Task: estimate the HSE06 result for PtAg₃ (space group Pm3̄m) (at 8 GPa) (remark: doubtful: the k-mesh, or the interpolation on it, may be too coarse).
Answer: density of states within about 0.2 eV of the Fermi level 0.263 states/eV per atom and mean Fermi velocity 10.99 10⁵ m/s